Calculated properties

## Au3Pd4Y (Pmma, No. 51)
r²SCAN results
absorption of a small sphere in water (400 to 700 nm): 18 μm²/μm³
absorption of a small sphere in water (700 to 1350 nm): 5.7 μm²/μm³

## Pt4Mg7Y3 (C2/m, No. 12)
r²SCAN results
absorption of a small sphere in water (400 to 700 nm): 25 μm²/μm³
absorption of a small sphere in water (700 to 1350 nm): 4.6 μm²/μm³

## Mg4Rh5Zn (P4/mmm)
r²SCAN results
absorption of a small sphere in water (400 to 700 nm): 25 μm²/μm³
absorption of a small sphere in water (700 to 1350 nm): 5.4 μm²/μm³

## ZnIr2B (Cmcm, No. 63)
r²SCAN results
absorption of a small sphere in water (400 to 700 nm): 14 μm²/μm³
absorption of a small sphere in water (700 to 1350 nm): 8.0 μm²/μm³

## Ru4LaGe6 (I-42m, No. 121)
r²SCAN results
absorption of a small sphere in water (400 to 700 nm): 7.6 μm²/μm³
absorption of a small sphere in water (700 to 1350 nm): 3.5 μm²/μm³

## InNb4Ta3 (P4/mmm, No. 123)
r²SCAN results
absorption of a small sphere in water (400 to 700 nm): 14 μm²/μm³
absorption of a small sphere in water (700 to 1350 nm): 3.9 μm²/μm³

## Zn10Rh2Y (Fmmm, No. 69)
r²SCAN results
absorption of a small sphere in water (400 to 700 nm): 18 μm²/μm³
absorption of a small sphere in water (700 to 1350 nm): 3.7 μm²/μm³

## Ga4PdRhSr2 (Amm2, No. 38)
r²SCAN results
absorption of a small sphere in water (400 to 700 nm): 28 μm²/μm³
absorption of a small sphere in water (700 to 1350 nm): 5.4 μm²/μm³

## Al7Pt4La3 (C2/m, No. 12)
r²SCAN results
absorption of a small sphere in water (400 to 700 nm): 19 μm²/μm³
absorption of a small sphere in water (700 to 1350 nm): 4.3 μm²/μm³

## Pb3InZr5 (P6_3/mcm, No. 193)
r²SCAN results
absorption of a small sphere in water (400 to 700 nm): 13 μm²/μm³
absorption of a small sphere in water (700 to 1350 nm): 4.9 μm²/μm³

## Pt5RhMo2 (Amm2, No. 38)
r²SCAN results
absorption of a small sphere in water (400 to 700 nm): 6.8 μm²/μm³
absorption of a small sphere in water (700 to 1350 nm): 2.8 μm²/μm³

## PdMgLa (Pnma, No. 62)
r²SCAN results
absorption of a small sphere in water (400 to 700 nm): 23 μm²/μm³
absorption of a small sphere in water (700 to 1350 nm): 6.0 μm²/μm³

## Al2AuTc (P4/mmm, No. 123)
r²SCAN results
absorption of a small sphere in water (400 to 700 nm): 16 μm²/μm³
absorption of a small sphere in water (700 to 1350 nm): 7.8 μm²/μm³

## BaCu6Si2 (P4/mmm)
r²SCAN results
absorption of a small sphere in water (400 to 700 nm): 28 μm²/μm³
absorption of a small sphere in water (700 to 1350 nm): 5.7 μm²/μm³

## ZnPd4La2Ge3 (P-4m2, No. 115)
r²SCAN results
absorption of a small sphere in water (400 to 700 nm): 24 μm²/μm³
absorption of a small sphere in water (700 to 1350 nm): 7.0 μm²/μm³

## Ag5Y2 (Ibam, No. 72)
r²SCAN results
absorption of a small sphere in water (400 to 700 nm): 28 μm²/μm³
absorption of a small sphere in water (700 to 1350 nm): 5.3 μm²/μm³

## Rh2Ti (Pnma, No. 62)
r²SCAN results
absorption of a small sphere in water (400 to 700 nm): 7.6 μm²/μm³
absorption of a small sphere in water (700 to 1350 nm): 3.4 μm²/μm³

## Sn2PdMg6 (P-62m, No. 189)
r²SCAN results
absorption of a small sphere in water (400 to 700 nm): 11 μm²/μm³
absorption of a small sphere in water (700 to 1350 nm): 3.5 μm²/μm³

## GaNi8Sb2 (C2/m, No. 12)
r²SCAN results
absorption of a small sphere in water (400 to 700 nm): 21 μm²/μm³
absorption of a small sphere in water (700 to 1350 nm): 4.9 μm²/μm³

## GaZn2Pt9 (P4/mmm, No. 123)
r²SCAN results
absorption of a small sphere in water (400 to 700 nm): 12 μm²/μm³
absorption of a small sphere in water (700 to 1350 nm): 4.7 μm²/μm³

## Pd3V2 (I4/mmm, No. 139)
r²SCAN results
absorption of a small sphere in water (400 to 700 nm): 12 μm²/μm³
absorption of a small sphere in water (700 to 1350 nm): 4.0 μm²/μm³

## La4Ca2As3N2 (I4/mmm, No. 139)
r2SCAN+rVV10 results
absorption of a small sphere in water (400 to 700 nm): 6.5 μm²/μm³
absorption of a small sphere in water (700 to 1350 nm): 1.6 μm²/μm³

## InZn12 (I4/mmm, No. 139)
r²SCAN results
absorption of a small sphere in water (400 to 700 nm): 4.6 μm²/μm³
absorption of a small sphere in water (700 to 1350 nm): 1.1 μm²/μm³

## PdInTe (F-43m)
r²SCAN results
absorption of a small sphere in water (400 to 700 nm): 10 μm²/μm³
absorption of a small sphere in water (700 to 1350 nm): 7.9 μm²/μm³

## Zn2Au2Mg2Sr (R-3m, No. 166)
r²SCAN results
absorption of a small sphere in water (400 to 700 nm): 29 μm²/μm³
absorption of a small sphere in water (700 to 1350 nm): 3.9 μm²/μm³

## SnPt4Pd3 (Pmma, No. 51)
r²SCAN results
absorption of a small sphere in water (400 to 700 nm): 17 μm²/μm³
absorption of a small sphere in water (700 to 1350 nm): 3.5 μm²/μm³

## Zn4NiY (P-6m2, No. 187)
r²SCAN results
absorption of a small sphere in water (400 to 700 nm): 19 μm²/μm³
absorption of a small sphere in water (700 to 1350 nm): 6.9 μm²/μm³

## FeMn2Ti3 (P4/mmm, No. 123)
r²SCAN results
absorption of a small sphere in water (400 to 700 nm): 11 μm²/μm³
absorption of a small sphere in water (700 to 1350 nm): 6.4 μm²/μm³

## Bi3Sb2Te2 (C2/m, No. 12)
r2SCAN+rVV10 results
absorption of a small sphere in water (400 to 700 nm): 10 μm²/μm³
absorption of a small sphere in water (700 to 1350 nm): 2.7 μm²/μm³

## BaRu4Sb12 (Im-3)
r²SCAN results
absorption of a small sphere in water (400 to 700 nm): 6.4 μm²/μm³
absorption of a small sphere in water (700 to 1350 nm): 2.7 μm²/μm³

## Au6Ag2Pt (C2/m, No. 12)
r²SCAN results
absorption of a small sphere in water (400 to 700 nm): 27 μm²/μm³
absorption of a small sphere in water (700 to 1350 nm): 3.3 μm²/μm³

## Zn3AuY (P2_1/m, No. 11)
r²SCAN results
absorption of a small sphere in water (400 to 700 nm): 17 μm²/μm³
absorption of a small sphere in water (700 to 1350 nm): 3.8 μm²/μm³